Crystal & Symmetry & Case & Theory & Remark & Result \\
\hline
product complex of the gas-phase ligand exchange Zr(N(CH3)2)4 + AlH3 → ZrH(N(CH3)2)3 + AlH2(N(CH3)2) & - & multiplicity: singlet & PW6B95-D3(BJ)//ωB97X-D3(BJ) & not checked against measurements & H_rel (298 K, separated reactants as zero) -176.4 kJ mol⁻¹ \\
3C-SiC & - & C-on-Si antisite defect adjacent to an Al substitutional on Si, 3C, q = 0, S = 1/2, approx. Cs point group & r2SCAN on HSE06 geometries & - & integrated spin density summed over all Al sites 0.04 electrons; integrated spin density summed over all C sites 0.92 electrons; integrated spin density summed over all Si sites 0.03 electrons \\
amorphous InGaZnO4 (cooled at 270 K/ps) & - & metal with a share of the trapped electrons at an O vacancy holding one H (charge -1; with two electrons trapped on metals) & HSE06 on r2SCAN geometries & such values missed their lab check, which had only other elements; a learned potential made the glass; most sites may ionize in a larger cell; some sites aren't minima in HSE06; most sites include a lasting rearrangement of the glass; most sites are probably less stable than at charge +1 & mean magnitude of the ¹¹⁵In quadrupolar coupling constant C_Q over the 7 sites coordinated by 5 O 283 MHz \\
amorphous ternary oxide containing gallium and zinc in a mole ratio of 5 to 1 & - & O atom (bonded to 2 Ga and 2 Zn at 1.83 to 2.22 Å), pristine, quenched model 3 & LAK on r2SCAN geometries & such values missed their lab check; a learned potential made the glass; the sign means little, as η is near 1 & electric quadrupole coupling constant C_Q of the O-17 nucleus -3.15 MHz \\
interstitial O near the interface of amorphous Al2O3 on amorphous In3GaZn2O8 & - & 0.3 Å into the amorphous Al2O3 from interface 1, bonded to 3 Al at charge 0, bonded to 3 Al + 1 In at charge -2 & hybrid DFT (HSE06) & one site in one model; the defect moves or rebonds away from this site; its depth differs with its charge; this method missed its lab check & spacing of the (q/q−1) and (q+1/q) charge transition levels, U_eff = ε(q/q−1) − ε(q+1/q), at q = -1 -0.80 eV \\
bare Co(0001) & - & O atom (bonded to C, and to Co of the surface; one of 2 alike) of intact adsorbed CoCp(CO)2, coverage 1.19 per nm² & PBEsol ΔSCF on r2SCAN+rVV10 geometries & not checked against measurements & ΔE_B(O 1s) + Φ(adsorbate-free surface), relative to gaseous (C5H5)Co(CO)2, O bonded to C -3.06 eV \\
diamond cubic Si & - & Te substitutional adjacent to a Se substitutional, charge +1, spin 1/2, about C3v symmetry, nucleus: Si with 4 Si at 2.35 to 2.36 Å, 3.87 Å from the atom with the most spin, mean of 3 alike & hybrid DFT (HSE06) & probably depends on the cell's size; sensitive to the k-mesh & Voronoi atomic spin population ρ 0.010 electrons; s-projected spin magnetization within the atom's PAW sphere 0.002 electrons; p contribution to the site's PAW-sphere spin magnetisation 0.001 electrons \\
amorphous phase of In-Ga-Zn-O with 1:3:6 cation stoichiometry & - & O atom (bonded to 2 Ga and 1 Zn; 2.64 Å from the defect) at an O vacancy holding one H (charge -1; as H on metal; the missing O was bonded to 1 Ga and 3 Zn; nearest metals Zn at 1.7 Å, Ga at 1.8 Å, Zn at 2.1 Å, Zn at 2.1 Å and Ga at 3.4 Å) & HSE06 on r2SCAN geometries & such values missed their lab check; a learned potential made the glass; it may ionize in a larger cell; metals trap two of the electrons, and in HSE06 such forms are almost never as stable as charge +1 & electric quadrupole coupling constant C_Q of the O-17 nucleus 4.76 MHz \\
gaseous TaBr2 & - & name: tantalum dibromide & binary-encounter-Bethe (BEB) theory on Hartree-Fock orbitals with an ωB97M-V threshold & not checked against measurements; a ground state's spin is unsure & rate coefficient for ionization by electron impact (Maxwell–Boltzmann distribution, k_BT_e = 2 eV) 7.3e-16 m³/s; rate coefficient for ionization by electron impact (Maxwell–Boltzmann distribution, k_BT_e = 3 eV) 4.8e-15 m³/s; rate coefficient for ionization by electron impact (Maxwell–Boltzmann distribution, k_BT_e = 5 eV) 2.6e-14 m³/s \\
surface step Ru(cyclo[CH₂CHCHCHCHCH])* → Ru* + cyclo[CH₂CHCHCHCHCH]* on O-precovered Ru(101̄5) (11.8 O nm⁻²) & - & periodic surface cell of 1.35 square nanometres & optB88-vdW//rev-vdW-DF2 & the same calculation in rev-vdW-DF2 missed its lab check on clean surfaces' barriers; the layer rearranges into a higher form than its reference, and a lower one may exist; the barrier may be too high, as the path starts above the reactants' lowest state; the search may have missed a lower arrangement of the layer; a lower path may have been missed; only an estimate, as no saddle converged & forward barrier E_a,fwd, referenced to the adsorbed reactant 1.54 eV \\
amorphous ternary oxide containing indium and gallium in a mole ratio of 1 to 1 & - & mean spectrum of 8 random O atoms, pristine structure from quench run 6, 1 eV line broadening, absolute energy scale set by the measured peak of ZnO & r2SCAN with half a core hole & not checked against measurements; a learned potential made the glass & O K-edge peak absorption cross section (single peak) 1.16 Mb \\
amorphous In-Ga oxide (In:Ga = 2:1) & - & In atom (bonded to 6 O at 2.10 to 2.49 Å), defect-free, quenched sample 7 & LAK on r2SCAN geometries & such values missed their lab check, which had only other elements; a learned potential made the glass & ¹¹⁵In NQCC (C_Q) 197 MHz \\
gaseous Cr(CO)5(PF3) & - & name: pentacarbonyl(trifluorophosphine)chromium & r2SCAN-D4//ωB97X-D3(BJ) & not checked against measurements & adiabatic EA 0.92 eV; vertical electron detachment energy of the anion 3.38 eV \\
W/Ir(110) (single adatom) & - & - & RPBE & the same calculation in r2SCAN+rVV10 missed its lab check on metal adatoms & adatom adsorption energy E_ads (gas-phase atom as zero, negative if bound) -7.126 eV \\
(2,4-dimethylpentadienyl)(ethylcyclopentadienyl)ruthenium adsorbed on bare θ-TaN(0001), ending in Ta & - & coverage 1.12 per nm², intact & vdW-DF2 & the same calculation in r2SCAN+rVV10 missed its lab check; partly dissociated, with a bond stretched by over 18%; the surface is metastable, as it has a lower form; at best metastable, as a reacted form is lower in r2SCAN+rVV10 & adsorption energy (negative if bound) -2.67 eV \\
ZrB2 & P6/mmm & dissolved Ti, rich limits set by the pure elements or spontaneous vacancies, ignoring other compounds & RPBE on r2SCAN geometries & not checked against measurements; may not be converged with the cell's size; this route is in doubt & activation energy for interstitial diffusion at equilibrium under Zr-rich conditions, referenced to the most stable site 11.38 eV; activation energy for interstitial diffusion at equilibrium under B-rich conditions, referenced to the most stable site 14.37 eV \\